Calculated properties

Q: What does r2SCAN give for an interstitial B atom in TaO glass (atomic ratio Ta:O = 28.6:71.4) (averaged over sites) (remark: the same calculation in HSE06 failed its lab check; a learned potential made the glass)?
A: The transition level above valence band (+3/+2) is 3.38 eV, the transition level above valence band (+2/+1) is 3.41 eV and the transition level above valence band (+3/+1) is 3.40 eV.

Q: What does r2SCAN give for an interstitial Mg atom in LaO glass (atomic ratio La:O = 40:60) (averaged over sites) (remark: the same calculation in HSE06 failed its lab check; a learned potential made the glass)?
A: The transition level above valence band (+2/+1) is 3.25 eV, the transition level above valence band (+1/0) is 3.53 eV and the transition level above valence band (+2/0) is 3.39 eV.